Simulation summary

Q: What does r²SCAN give for CaFe3O4 (space group I-42m)?
A: The modulus of elasticity in shear is 35 GPa and the E-modulus is 97 GPa.

Q: What does r2SCAN+U give for Mo2O3 (space group Pbcn)?
A: The maximum local moment m_max is 1.69 μB and the magnetisation μ0M is 0.00 T.

Q: What does r²SCAN give for Hf3V8Cr (space group P-4m2)?
A: The crystal density is 8.57 g/cm3, the ΔE vs. competing phases is 76 meV/atom, the atomization energy per atom is 4.92 eV/atom and the DOS at EF is 1.33 per eV per atom.

Task: estimate the r²SCAN result for CuNiO3 (space group P2_1/m).
Answer: cell volume per atom 10.1 Å³/atom